Diethyl disulfide adsorbed on bare W(110) (1.13 nm² cell) was studied in r2SCAN+rVV10 (remark: a lower, reacted state exists), where its shortest S–W distance between the molecule and the surface (S in the molecule, W in the surface) equals 2.39 Å, its largest adsorption-induced S–S bond stretch in the molecule equals 14 % and its q_Bader of the adsorbed molecule equals -0.54 e.